* Hf2S3Se, sheet: RPBE electron affinity χ 4.98 eV
* silicon-XII, at p = 2.5 GPa: SCC-DFTB (tight binding) minimum optical phonon frequency ω_min at the Γ point (imaginary modes negative) 130.7 1/cm
* ScInGa2O6 in R3: DFT (PBE) electron band mass 0.29 mₑ
* cadmium telluride (CdTe) in Fm-3m, no. 225, lattice fixed to that of SnTe: rev-vdW-DF2 DOS at the Fermi level 0.645 states/eV per atom, Fermi velocity averaged over the Fermi surface 4.111 10⁵ m/s, G_VRH 12.01 GPa, Young's modulus E in the Hill approximation 29.94 GPa, second-order elastic constant C11 34.00 GPa, second-order elastic constant C12 12.48 GPa [experiment: unstrained CdTe (F-43m): shear modulus 14.2 GPa; unstrained CdTe (cubic, F-43m): Young's modulus 36.52 GPa]
* InN3Sc2 in C2/m, no. 12: DFT-LDA average volume per atom 11.4 A^3/atom
* Ge4S2SeTe in Pm, no. 6, (001) biaxial strain, ε∥ = +2%, ε⊥ = 0: rev-vdW-DF2 (remark: doubtful) electron band mass 0.25 mₑ
* B5N6Sb in Amm2, no. 38: PBE+D3(BJ) average volume per atom 10.5 A^3/atom
* BGaInN3 in P3m1, no. 156: DFT (PBEsol) ρ_calc 6.095 g/cm3, mean nearest-neighbour distance 1.773 Å, lattice parameter a 3.100 Å, lattice parameter c 7.769 Å, average distance from the N site to the atoms in its nearest-neighbour shell 1.893 Å
* GeSi5 in P3m1, at 4 GPa: HSE06@PBE theoretical band gap 1.06 eV
* Ge7SeTe6 in R3, no. 146, (0001) biaxial strain, ε = -2.4%: DFT (PBEsol) strain energy 9.450 meV per atom, average of the two in-plane principal stresses (tension taken as positive) -2.495 GPa
* Janus SSeSn: PBE+D3(BJ) lattice parameter a 3.754 Å, lattice parameter c 5.907 Å, ρ_calc 5.293 g/cm3, mean nearest-neighbour distance 2.643 Å
* SiSn3 in P3m1, no. 156, (0001) biaxial strain, ε∥ = -3%, ε⊥ = 0: DFT (PBE) mean nearest-neighbour distance 2.662 Å, shortest Si–X distance (X in the first shell) 2.599 Å, longest Si–X distance (X = first-shell neighbor) 2.638 Å